DFT results

As2Se3 in Pnma, (101) surface, ending in Se over Se, from the bulk band edges by r2SCAN+rVV10 => IP 5.7 eV